Within HSE06, oxygen vacancy near the a-Al2O3/a-InGa3Zn2O8 interface (distance to interface 2 = 2.8 Å, in a-InGa3Zn2O8, nearest neighbors 3 × Ga, 1 × Zn) (remark: one site in one model; this method missed its lab check) is found to have an A_iso(69Ga) of the atom with the highest spin population, q = +1 of 2599.9 MHz. Within HSE06, a near-interface Ga dangling bond with three N back-bonds at SiO2 on both polar faces of GaN (d = 0.7 Å into GaN, interface 1: Ga-polar GaN(0001)/SiO2) (remark: one site in one model; this method missed its lab check) is found to have an A_iso(69Ga) of the atom with the highest spin population, q = 0 of 3465.2 MHz. oxygen vacancy (V_O) in the vicinity of the Al2O3/Al0.25Ga0.75N(0001) interface (0.8 Å into amorphous Al2O3 from interface 1, Ga face (0001) of Al0.25Ga0.75N against Al2O3, site bonded to 2 Al + 1 Ga) was studied in HSE06 (remark: one site in one model; this method missed its lab check), where its A_iso(69Ga) of the atom with the highest spin population, q = +1 equals 1523.0 MHz. Within HSE06, an O vacancy near the interface of amorphous Al2O3 on amorphous InGaZnO4 (0.7 Å into the amorphous InGaZnO4 from interface 2, at a site bonded to 1 Al + 1 Ga + 1 In) (remark: one site in one model; this method missed its lab check) is found to have an A_iso(69Ga) of the atom with the highest spin population, q = +1 of 2839.8 MHz. Within HSE06, an N vacancy near the interface of pseudomorphic Al0.25Ga0.75N on GaN(0001) (in GaN, 3.6 Å from interface 2 (GaN (000-1), N face, against Al0.25Ga0.75N), 4 Ga neighbours) (remark: one site in one model; this method missed its lab check) is found to have an A_iso(69Ga) of the atom with the highest spin population, q = +2 of 72.6 MHz. oxygen vacancy near the a-Al2O3/a-InGaZn4O7 interface (at a depth of 1.0 Å in amorphous InGaZn4O7 from interface 1, with 1 Al, 2 Ga and 1 Zn nearest neighbors) was studied in HSE06 (remark: one site in one model; this method missed its lab check), where its A_iso(69Ga) of the atom with the highest spin population, q = +1 equals 3524.7 MHz. vacant O site near the boundary between non-crystalline SiO2 and non-crystalline InGaZnO4 (model 2) (distance to interface 1 = 6.6 Å, in a-InGaZnO4, nearest neighbors 3 × Ga, 1 × In) was studied in HSE06 (remark: one site in one model; this method missed its lab check), where its A_iso(69Ga) of the atom with the highest spin population, q = +1 equals 1274.6 MHz. Within HSE06, defect complex V_O + 2 H near the heterointerface of an amorphous HfO2 film on amorphous InGaZnO4 (a-InGaZnO4 side of interface 1, d = 6.3 Å) (remark: one site in one model; the passivant doesn't stay bonded at the defect; this method missed its lab check) is found to have an A_iso(69Ga) of the atom with the highest spin population, q = +3 of 1073.9 MHz. Within HSE06, an N vacancy near the interface of Al2O3 on GaN(0001) (6.2 Å into the GaN from interface 2, the N face, (000-1), of GaN against Al2O3, at a site bonded to 4 Ga) (remark: one site in one model; this method missed its lab check) is found to have an A_iso(69Ga) of the atom with the highest spin population, q = +2 of 51.2 MHz. an N vacancy near the interface of Si3N4 on the polar faces of GaN (6.0 Å into the GaN from interface 2, the N face, (000-1), of GaN against Si3N4, at a site bonded to 4 Ga) was studied in HSE06 (remark: one site in one model; this method missed its lab check), where its A_iso(69Ga) of the atom with the highest spin population, q = +2 equals 21.9 MHz.